Relaxed structures from a DFT study of interstitial O near the interface of amorphous Al2O3 on amorphous In3GaZn2O8

They can include metastable forms and reference structures, such as a clean host or a free molecule. Learned potentials proposed many of the starting structures, and made any amorphous part.

A periodic cell (Al104Ga20In60O317Zn40, charge -1, net moment 1 μB), relaxed in HSE06:
541
Lattice="11 11 0 -11 11 0 0 0 26.1985" pbc="T T T"
O -3.474 9.43 0.231
O 7.564 9.534 0.23
O 0.343 10.071 0.191
O 0.335 21.059 0.208
In -2.682 3.515 0.351
In -2.843 14.513 0.448
In 2.623 3.765 0.649
O -5.447 7.149 0.647
O 5.537 7.338 0.659
In 2.59 14.744 0.668
Zn -4.08 11.19 0.777
Zn -7.434 11.313 0.761
Zn 6.933 11.269 0.811
Zn 3.616 11.35 0.759
O -1.736 5.171 1.035
Ga -5.236 16.485 1.042
Ga -5.245 5.262 1.069
In 3.444 7.517 1.09
O 1.292 7.712 1.118
In -1.632 9.07 1.082
O -4.99 14.071 1.057
O -1.723 16.104 1.077
In 3.47 18.44 1.103
O 1.309 18.711 1.149
In -1.608 20.106 1.07
O 5.985 14.198 1.161
O 3.911 5.26 1.393
In 0.128 5.985 1.409
O 3.877 16.207 1.437
In 0.098 17.015 1.412
Zn 0.096 2.405 1.593
Zn 0.033 13.42 1.601
O -1.781 2.264 1.708
O 3.262 9.692 1.749
O -1.836 13.232 1.706
O -7.728 9.655 1.751
Zn 1.323 9.741 1.938
O -7.69 13.02 1.909
O 3.307 13.028 1.928
Zn -9.666 9.69 1.951
O 1.085 3.978 2.261
O 1.06 14.947 2.28
O -1.529 7.478 2.411
O -5.127 11.093 2.426
O 5.865 11.135 2.439
O -1.541 18.499 2.401
O -2.134 10.474 2.58
O 8.872 10.5 2.595
O -10.116 11.796 2.58
O 0.86 11.791 2.568
Zn -2.514 5.713 2.731
In -5.617 13.102 2.742
Zn -2.51 16.723 2.74
O -4.453 5.649 2.776
In 5.36 13.131 2.793
O -4.46 16.693 2.757
O 3.909 7.277 3.139
O -7.086 7.257 3.157
Zn 4.155 5.163 3.405
Zn 4.132 16.174 3.437
Zn -2.109 2.7 3.537
Ga -0.669 11.072 3.503
Ga 10.348 11.092 3.502
Ga -8.626 12.534 3.482
Ga 2.343 12.529 3.474
Zn -2.113 13.692 3.542
O 0.594 6.489 3.607
In -6.728 9.43 3.58
O 0.266 9.432 3.637
In 4.265 9.441 3.58
O 0.568 17.491 3.609
O 0.261 20.439 3.642
O -3.828 12.938 3.949
O -1.533 4.48 4.031
O 7.174 12.962 3.959
O -1.558 15.474 4.04
Ga -0.777 7.72 4.111
O -6.232 14.488 4.136
Ga -0.793 18.735 4.11
O -4.858 8.917 4.214
O 6.138 8.937 4.209
In -3.737 10.685 4.158
In 7.272 10.699 4.163
O 4.74 14.508 4.207
In 0.674 4.424 4.304
Zn 2.336 7.087 4.303
O -7.461 11.333 4.293
O 3.516 11.334 4.296
In 0.653 15.424 4.312
Zn 2.313 18.093 4.298
O -0.953 1.47 4.628
In -4.549 6.889 4.593
In 6.446 6.914 4.603
O -0.959 12.459 4.618
O 2.705 5.251 4.827
O 2.667 16.259 4.841
O 1.788 2.572 4.893
O 1.777 13.567 4.888
O -2.44 7.126 5.005
O -2.451 18.138 5.001
O -8.056 8.688 5.232
O 2.951 8.685 5.242
Zn 1.196 9.48 5.39
Zn 1.191 20.483 5.395
O -2.178 10.159 5.599
O 8.818 10.167 5.619
In -4.692 13.882 5.599
In 6.327 13.875 5.633
O -4.119 4.986 5.696
O -4.14 15.994 5.681
O -0.149 8.088 5.893
O -0.157 19.092 5.891
Zn -6.662 11.51 6.049
O -4.644 11.492 6.003
Zn 4.333 11.498 6.047
O 6.354 11.492 5.999
In -2.013 4.961 6.064
In -2.034 15.962 6.068
In 3.13 14.865 6.213
In 3.1 3.897 6.259
O 0.147 4.851 6.282
O -5.829 6.92 6.265
O 5.174 6.935 6.277
O 0.116 15.851 6.288
Zn 1.167 1.595 6.538
In -1.851 12.037 6.487
In 9.171 12.039 6.502
Zn 1.166 12.58 6.525
O -6.486 13.404 6.607
O 4.529 13.379 6.618
O -2.872 2.938 6.768
In -2.108 8.392 6.835
O -2.896 13.937 6.751
In -2.11 19.401 6.85
O 1.165 10.646 6.88
O -9.838 10.658 6.877
Zn 0.386 6.568 7.07
In -7.101 8.242 7.116
In 3.896 8.248 7.132
Zn 0.379 17.57 7.062
Zn -5.13 5.461 7.319
Zn -5.139 16.46 7.317
O -0.394 2.043 7.51
O -0.403 13.037 7.479
O -1.634 6.394 7.643
O -6.674 10.273 7.595
O 4.326 10.277 7.603
O -1.654 17.403 7.638
O 2.132 13.814 7.749
O 2.128 2.819 7.782
O 1.79 7.748 7.878
O 1.792 18.756 7.861
O -3.813 8.722 7.964
O 7.182 8.737 7.981
In -4.551 10.742 8.007
In 6.45 10.752 8.006
O 4.165 4.71 8.089
O 4.178 15.7 8.079
Ga 0.934 9.455 8.23
Ga 0.941 20.464 8.227
O -2.632 11.545 8.405
O 8.371 11.553 8.415
In -6.987 13.514 8.713
In 4.011 13.524 8.702
O -0.814 9.117 8.789
O -0.809 20.121 8.773
O -4.169 4.816 8.928
O 5.969 12.713 8.935
In -3.228 13.762 8.85
In 7.79 13.774 8.869
O -4.183 15.806 8.921
O -5.045 12.702 8.951
In 0.373 2.995 9.143
In 0.37 13.997 9.099
O -6.614 8.004 9.211
O 4.375 8.011 9.227
Zn -2.372 16.583 9.249
Zn -2.353 5.581 9.256
O -1.557 3.832 9.745
O -1.565 14.826 9.701
Zn 2.251 7.496 9.834
O -9.164 9.629 9.839
O 1.826 9.63 9.842
In -7.023 10.075 9.85
Zn 2.253 18.508 9.815
In -4.441 8.126 9.863
In 6.551 8.145 9.883
In 3.963 10.078 9.858
O -7.703 12.024 9.97
O 3.289 12.035 9.961
In 4.793 16.213 10.044
In 4.794 5.213 10.052
O -4.912 10.149 10.159
O 6.072 10.173 10.173
In -1.742 11.086 10.207
In 9.274 11.102 10.205
O -0.093 1.288 10.348
Ga -0.865 8.05 10.347
O -0.115 12.292 10.321
Ga -0.867 19.058 10.334
O 1.779 3.784 10.436
O -2.509 7.184 10.412
O 1.789 14.774 10.385
O -2.512 18.195 10.393
O 0.503 17.912 10.629
O 0.503 6.908 10.66
Zn -9.437 11.433 10.688
Zn 1.541 11.437 10.656
O -6.42 14.263 10.722
O 4.592 14.261 10.708
Zn 5.952 12.634 10.929
O -3.039 12.677 10.89
O 7.975 12.687 10.909
Zn -5.057 12.673 10.968
O 3.187 17.325 11.048
O 3.182 6.309 11.066
O -5.012 6.503 11.141
O 5.987 6.506 11.135
O -1.18 9.507 11.524
O -1.161 20.528 11.503
Ga 2.96 13.83 11.566
Ga -8.038 13.85 11.612
In -1.793 2.97 11.935
In 1.38 5.338 11.906
In -1.783 13.973 11.861
In 1.389 16.34 11.851
O -7.287 9.54 12.011
O 3.701 9.523 12.016
Zn -3.149 17.41 12.147
Zn -3.163 6.408 12.162
In -6.534 7.488 12.287
In 4.46 7.465 12.305
O -8.895 12.371 12.325
O 2.104 12.356 12.294
O -0.159 14.991 12.433
O -0.16 3.97 12.515
O -3.034 15.546 12.588
O -3.038 4.559 12.667
O 6.194 8.548 12.711
O -4.796 8.56 12.719
O -5.656 12.238 12.736
O 5.336 12.221 12.69
Zn -5.509 10.349 12.828
Zn 5.479 10.33 12.81
O 2.887 15.152 12.839
O 2.891 4.153 12.903
O -0.96 1.423 13.347
Ga -1.099 8.955 13.309
O -0.968 12.407 13.275
Ga -1.097 19.994 13.293
O -2.334 7.581 13.516
O -2.326 18.624 13.452
Ga 0.865 1.484 13.644
Ga 0.85 12.458 13.592
In -8.556 9.442 13.652
In 2.44 9.432 13.659
O 0.595 19.395 13.737
O 0.602 8.381 13.754
O 0.835 5.691 14.027
O 3.38 7.511 14.013
O 0.847 16.688 13.995
O 3.39 18.533 13.998
Al -0.038 4.211 14.248
Ga 5.893 13.023 14.216
O -5.311 14.899 14.157
Al -0.062 15.224 14.161
Al -3.523 4.207 14.322
Ga -5.111 13.052 14.279
O 5.655 14.869 14.258
Al -3.474 15.223 14.266
Zn 3.821 15.46 14.393
Zn 3.858 4.422 14.456
O -9.669 10.949 14.543
O -3.295 13.42 14.459
O 7.7 13.412 14.458
In -3.901 8.519 14.596
In 7.114 8.512 14.58
O 1.343 10.965 14.553
O -4.666 10.46 14.697
O 6.319 10.458 14.679
O 0.93 13.891 14.735
O 0.985 2.896 14.817
O -1.593 9.935 14.812
O 9.359 9.932 14.814
Al 0.696 18.098 14.947
Al 0.729 7.097 14.983
O -1.581 15.482 15.037
O -1.542 4.47 15.173
In -1.838 12.098 15.174
In 9.142 12.088 15.235
O -3.714 16.791 15.244
O -3.742 5.688 15.383
O -7.963 9.382 15.724
O 3.026 9.37 15.718
Al -7.397 7.633 15.849
O -0.852 18.244 15.842
O 4.041 5.759 15.938
O -0.815 7.276 15.88
Al 3.608 7.624 15.865
O -5.404 7.683 15.938
O 5.581 7.697 15.919
O 5.234 12.576 15.938
O 4.017 16.778 15.901
Al -2.063 6.006 15.994
O -5.732 12.565 16.014
Al -2.068 16.948 15.971
O 1.912 6.864 16.233
O 1.882 17.882 16.199
Al 5.793 5.895 16.31
Al -1.264 8.986 16.307
Al -9.232 10.507 16.251
Al 1.807 10.534 16.263
Al -4.826 11.064 16.321
Al 6.126 11.06 16.299
O 2.994 14.536 16.273
Al -1.302 19.944 16.29
Al -5.272 5.869 16.404
O 3.057 3.486 16.471
Al 1.205 13.649 16.505
Al 1.222 2.642 16.614
O -2.947 8.452 16.618
O 8.017 8.46 16.618
O -0.652 2.091 16.703
Al 2.391 5.177 16.746
O -3.103 11.354 16.739
O -0.619 13.075 16.671
O -5.059 15.093 16.703
Al 2.339 16.198 16.689
O 7.803 11.418 16.783
O 0.264 9.743 16.939
O -9.038 12.093 16.902
O 2.043 12.151 16.874
O 0.227 20.684 16.873
O 0.644 4.356 17.036
Al 4.519 13.879 16.958
O 0.622 15.331 17.011
Al -6.445 13.766 17.209
O 5.692 15.207 17.234
Al -1.266 3.643 17.327
O 5.468 9.847 17.39
O -5.515 9.856 17.398
Al -1.242 14.605 17.385
Al -4.501 8.284 17.491
Al 6.471 8.259 17.488
O -2.188 16.154 17.536
O -2.149 5.227 17.582
O -7.19 7.774 17.836
O -2.899 13.866 17.806
O 7.988 13.934 17.789
O 3.828 7.771 17.871
O -4.495 17.356 17.948
O -4.432 6.436 17.974
Al -3.777 4.498 18.121
O -8.523 10.199 18.225
O 2.58 10.274 18.203
Al -3.867 15.317 18.179
Al -6.976 9.447 18.287
Al -2.944 12.213 18.26
Al 7.861 12.278 18.322
Al 4.068 9.42 18.354
O 2.505 16.322 18.436
O 2.51 5.335 18.49
O -6.925 12.577 18.541
O 4.182 13.052 18.453
Al 0.738 20.592 18.61
Al 0.82 9.654 18.677
Al 2.527 12.145 18.713
O -5.464 14.489 18.652
O 1.355 2.596 18.754
Al -8.633 12.041 18.778
O 1.429 13.603 18.784
Al 2.646 17.993 18.911
Al 2.685 6.993 18.966
O -0.857 3.558 19.14
Al 1.054 4.403 19.08
O 6.423 11.631 19.141
O -4.382 11.667 19.088
Al 1.067 15.396 19.082
O 1.237 18.986 19.111
O 1.307 8.038 19.173
O 6.755 8.525 19.235
O -4.229 8.589 19.24
O -0.791 14.514 19.179
O -0.925 20.105 19.231
O -0.864 9.137 19.285
O -1.605 11.893 19.347
O -10.381 11.221 19.413
O 9.233 11.956 19.366
O -0.003 16.772 19.441
Al -0.219 1.911 19.511
O 0.007 5.801 19.457
Al -0.089 12.883 19.541
O 0.823 11.24 19.567
Al -3.835 6.865 19.7
Al -5.588 12.853 19.734
Al -3.824 17.784 19.663
O -3.558 4.803 19.873
Al -1.612 5.095 19.922
Al -0.366 7.481 19.913
O -3.479 15.801 19.893
Al -1.607 16.071 19.935
Al -0.395 18.46 19.899
O -2.119 6.867 20.026
Al 5.053 12.579 19.962
O -2.114 17.849 20.01
O -6.558 9.449 20.076
O 4.506 9.406 20.143
Al -4.704 10.092 20.225
Al 9.49 10.417 20.226
Al 6.367 10.019 20.276
Al -1.559 10.387 20.27
O 3.344 11.916 20.402
O 3.376 17.819 20.5
O 3.416 6.816 20.558
O -8.294 11.887 20.659
O 1.809 4.322 20.886
O 5.922 6.431 20.9
O -5.115 6.464 20.886
O 5.88 13.894 20.947
O 1.806 15.336 20.892
O 7.972 10.237 21.028
O -3.097 10.296 21.031
O -4.97 13.904 21.082
O 0.318 1.932 21.235
Al -6.257 7.841 21.242
O -5.616 11.537 21.166
Al 4.814 7.809 21.293
Al -9.938 11.224 21.279
O 0.442 12.931 21.277
Al 6.096 15.701 21.313
Al -7.312 10.598 21.386
O 5.57 11.422 21.384
Al -4.851 15.691 21.357
O -8.971 9.704 21.523
Al 3.776 10.523 21.479
Al 0.936 11.216 21.478
O -1.218 4.682 21.605
Al 2.916 5.508 21.63
O 0.115 7.473 21.622
O 2.061 9.852 21.56
O -1.211 15.664 21.625
Al 2.906 16.539 21.613
O 0.097 18.427 21.613
O -0.623 10.448 21.739
O -0.529 21.454 21.656
O -4.937 8.899 21.883
Al 1.329 3.071 22.041
O 6.148 8.854 21.958
Al 1.345 14.138 22.098
O 4.334 4.607 22.234
O 4.33 15.626 22.189
Al -4.532 12.666 22.341
Al 6.477 12.761 22.273
Al 1.67 8.177 22.382
Al 1.658 19.134 22.376
Al 0.075 5.772 22.493
Al 0.049 16.773 22.501
O -7.408 8.145 22.604
O 3.606 8.293 22.586
Al -3.529 9.609 22.59
Al 7.566 9.615 22.62
O -2.853 13.313 22.739
O 8.138 13.319 22.691
O -3.852 4.867 22.825
O 1.849 6.327 22.778
O 1.823 17.281 22.789
O -3.848 15.904 22.9
Al -2.199 4.107 22.963
O 2.742 13.486 23.026
Al -2.208 15.154 22.998
O -8.296 13.453 23.05
O -7.077 10.901 23.218
O 0.596 4.056 23.283
O 3.964 10.973 23.276
O 0.559 15.048 23.338
Al -0.491 21.064 23.347
O -2.117 8.928 23.431
Al -0.63 10.001 23.42
O -4.154 11.071 23.436
O -10.02 11.402 23.436
O 1.014 11.464 23.426
O -1.997 19.959 23.408
Al -6.893 14.414 23.525
Al 4.127 14.471 23.525
O 7.041 11.114 23.566
O -1.21 5.931 23.737
O -5.466 13.383 23.707
O 5.56 13.425 23.68
O 0.684 8.836 23.845
Al -8.392 11.855 23.835
O -1.244 16.919 23.755
Al 2.642 11.919 23.873
O 0.712 19.789 23.858
O -6.066 6.313 24.208
O 4.971 6.479 24.178
Al -6.921 7.791 24.221
Al 4.104 7.949 24.219
Al 8.471 12.436 24.222
Al -4.48 5.724 24.254
Al -5.686 10.701 24.283
Al 5.399 10.861 24.317
Al -2.37 12.637 24.3
Al -4.46 16.842 24.285
Al -1.814 7.405 24.38
Al -1.768 18.453 24.369
O -1.187 11.338 24.547
O 9.808 11.323 24.538
O -1.661 3.4 24.59
O -1.69 14.399 24.643
O -3.499 7.099 24.819
O -5.676 9.012 24.777
O 5.332 9.166 24.798
O -3.48 18.247 24.793
Al 0.087 3.814 24.927
Al 0.054 14.842 24.986
Al 0.51 0.585 25.326
O 2.764 8.091 25.339
Al 0.53 11.594 25.331
O -6.991 14.363 25.317
O 4.002 14.409 25.311
O 2.771 18.998 25.364
O -8.662 11.592 25.522
O 2.344 11.64 25.546
O -4.389 4.582 25.6
Al 0.957 8.428 25.606
O -3.558 12.745 25.61
O 7.452 12.801 25.645
Al -5.383 13.419 25.576
Al 5.687 13.618 25.597
Al 0.973 19.399 25.615
O -4.33 15.834 25.727
O 0.436 2.3 25.836
O -0.81 7.816 25.763
Al -4.506 8.176 25.813
Al 6.512 8.31 25.796
O -5.851 11.642 25.79
O 5.18 11.794 25.819
O 0.413 13.306 25.847
O -0.784 18.774 25.794
O 1.031 4.903 25.957
O 1.022 15.92 25.988
